formula; space group; case; theory; result
trigonal CGeSi2; P3m1, No. 156; -; DFT (PBE); density of electronic states g(E) within roughly 0.4 eV on either side of the Fermi level 0.215 states/eV per atom
trigonal ordered Hf0.5Zr0.5N; P3m1, No. 156; titanium-for-zirconium substitution (site 3 of 3), 16.7% Ti doping; DFT (PBE); density of electronic states g(E) within roughly 0.4 eV on either side of the Fermi level 0.341 states/eV per atom
orthorhombic O8Re2TaV; Cmmm, No. 65; neutral rhenium-site vacancy, 24-atom supercell; DFT (PBE); "density of electronic states g(E) within roughly 0.4 eV on either side of the Fermi level 0.389 states/eV per atom; spin polarisation near the Fermi level 19.07 %; cell spin magnetic moment 2.75 μB; maximum site-projected spin moment 1.298 μB"
B2 LuAu; Pm-3m; neutral Lu vacancy, 32-atom cell; WC; density of electronic states g(E) within roughly 0.4 eV on either side of the Fermi level 0.560 states/eV per atom